Computed values

Formula, Symmetry, expt., Theory, Remark, Result
MnGa₃, P4₂/mnm, -, r²SCAN, -, maximum magnetic moment on an individual atom 2.08 μ_B; magnetization 0.00 T; abs((N_↑ − N_↓)/(N_↑ + N_↓)) at EF 0.00 %; energy advantage of parallel spin alignment over the best alternative arrangement -39 meV per magnetic atom
Fe₁₄CoAl, Cmmm, -, r²SCAN, -, maximum magnetic moment on an individual atom 2.83 μ_B; magnetization 2.37 T; abs((N_↑ − N_↓)/(N_↑ + N_↓)) at EF 37 %; energy advantage of parallel spin alignment over the best alternative arrangement 95 meV per magnetic atom
Mn₃CoSi, P2₁3, -, r²SCAN, the magnetic order is undecided, maximum magnetic moment on an individual atom 3.56 μ_B; magnetization 0.64 T; abs((N_↑ − N_↓)/(N_↑ + N_↓)) at EF 27 %; energy advantage of parallel spin alignment over the best alternative arrangement -60 meV per magnetic atom
MnFeP₂, P2₁/m, -, r²SCAN, -, maximum magnetic moment on an individual atom 2.16 μ_B; magnetization 0.00 T; abs((N_↑ − N_↓)/(N_↑ + N_↓)) at EF 0.00 %; energy advantage of parallel spin alignment over the best alternative arrangement -75 meV per magnetic atom
CaMn4Al8, I4/mmm, -, r²SCAN, -, maximum magnetic moment on an individual atom 3.09 μ_B; magnetization 0.00 T; abs((N_↑ − N_↓)/(N_↑ + N_↓)) at EF 0.00 %; energy advantage of parallel spin alignment over the best alternative arrangement -18 meV per magnetic atom
MnNi3Ge2, P21/m, -, r²SCAN, -, maximum magnetic moment on an individual atom 3.62 μ_B; magnetization 0.00 T; abs((N_↑ − N_↓)/(N_↑ + N_↓)) at EF 0.00 %; energy advantage of parallel spin alignment over the best alternative arrangement -9 meV per magnetic atom
NaMnCrF₆, P321, NaMnCrF6 (phase not stated): saturation moment per atom 0.67 μB (4.2 K), r2SCAN+U, the magnetic order is undecided, maximum magnetic moment on an individual atom 4.25 μ_B; magnetization 0.60 T; energy advantage of parallel spin alignment over the best alternative arrangement -1 meV per magnetic atom
TiCrC₂, P6₃/mmc, -, r²SCAN, -, maximum magnetic moment on an individual atom 0.62 μ_B; magnetization 0.00 T; abs((N_↑ − N_↓)/(N_↑ + N_↓)) at EF 0.00 %; energy advantage of parallel spin alignment over the best alternative arrangement -5 meV per magnetic atom